| formula | system | method | internuclear separation R(Ca–C) [Å] |
|---|---|---|---|
| gaseous CaMe⁺ | singlet, cation of: methylcalcium | ωB97X-D3(BJ) | 2.260 |